Computed values

Within r2SCAN+U+rVV10, Ag2Fe2Cl7 in P21, #4 is found to have a formation energy from the elements of -0.88 eV/atom.
Within r2SCAN, YScMg2Ag4 in R-3m, #166 is found to have a (ρλ)_max (worst transport axis) of 13.0 ×10⁻¹⁶ Ω m².
Within r2SCAN, Lu2CoB6 in Pbam, #55 is found to have a Co magnetic moment of 1.17 Bohr magnetons.
Within r2SCAN, dicalcium ruthenate (Ca2RuO4) in Cmce, #64 is found to have a current spin polarisation P of -100 %.
Within r2SCAN, Sr2Cu3AgP4 in P-4m2, #115 is found to have an Im ε_inter at ħω = 0.5 eV of 44, an Im ε_inter at ħω = 0.75 eV of 21, an Im ε_inter at ħω = 1 eV of 17, an Im ε_inter at ħω = 1.25 eV of 7.7, an Im ε_inter at ħω = 1.5 eV of 5.5 and an Im ε_inter at ħω = 2 eV of 4.1.
Within r2SCAN, Sc2GeN in R-3m is found to have an average Bader volume of Sc of 10.2 Å^3, an average Bader volume of Ge of 26.1 Å^3 and an average Bader volume of N of 14.7 Å^3.
La2Pd6Al in R-3m, #166 was studied in r2SCAN, where its shortest Pd–Al distance equals 2.48 Å and its shortest La–Pd distance equals 2.97 Å.
Within r2SCAN, ZnVO3F in P21/m, #11 is found to have an EFG V_zz (Zn) of -5.57 ×10²¹ V/m², an asymmetry parameter of the electric field gradient at Zn of 0.99, a modulus of the zinc nuclear quadrupole coupling e²Qq/h of 16.4 MHz, a highest Zn NQR frequency of 4.35 MHz, an EFG V_zz (V) of 5.03 ×10²¹ V/m² and an asymmetry parameter of the electric field gradient at V of 0.70.